First-principles data

Within r2SCAN+rVV10, the reaction NH2* + H* → NH3(g) (recombinative desorption) at two neighbouring top atoms (Ga-NH2 and Ga-H) on Al0.5Ga0.5N(0001) that is otherwise H-covered (H on three top atoms in four, 1.02 nm² cell) (remark: one random arrangement of the alloy; the surface rearranged as it relaxed) is found to have a TS bond length of the new N-H bond of 1.43 angstrom, a TS bond length of the scissile Ga-H bond of 1.80 angstrom, a TS bond length of the scissile Ga-N bond of 1.92 angstrom and a lower limit on ν_i of the TS imaginary mode of 1175 cm-1.